DFT results

Formula; Space group; Method; Remark; Calculated bandgap energy [eV]
hexagonal Sn3Zr10Sb3; P-62m; r2SCAN+rVV10; -; 0.00
tetragonal Ga2Ni4Ca; P4_2/mnm; DFT-r2SCAN; -; 0.00
tetragonal AgPrAs2; P4/nmm; r2SCAN+rVV10; 4f levels left out; 0.00
InGaBr3; P21/c; DFT-HSE06; -; 3.61
orthorhombic Pd4BaB; Pnma; DFT-r2SCAN; -; 0.00
orthorhombic ordered CdTe0.25Se0.75; Pmm2; DFT-HSE06; -; 1.28
Hf(CN2)2; Pbcn; DFT-HSE06; -; 3.79
ZrBi; Cmcm; DFT-r2SCAN; -; 0.00
tetragonal Ga6RhSr; P4/mmm; DFT-r2SCAN; -; 0.00
orthorhombic CaB2C6; Fmm2; an optimally tuned hybrid; -; 0.99
Ca4Sb2O9; P-3c1; DD-RSH-CAM with spin-orbit coupling; -; 6.67
orthorhombic In3CuSb2Te2; Cmm2; DFT-HSE06; -; 0.58